First-principles data

amorphous SiO$_2$ surface bearing 4.1 OH groups per nm², (2,4-dimethylpentadienyl)(ethylcyclopentadienyl)ruthenium adsorbed on a full inhibitor layer of (dimethylamino)trimethylsilane (bound by SiMe3(NMe2) + H* → SiC3H9* + C2H7N; 2.8 per nm²), supercell area 1.45 nm², p$_{gas}$ = 10 Pa | transition-state theory on optB88-vdW//r2SCAN+rVV10 (remark: not checked against measurements; one patch of a glass that a learned potential made; the slab has a lower form; with estimated vibrations) | log10 of the equilibrium site occupancy (fraction of sites) by the intact molecule at 250 °C, neglecting reactions -8.3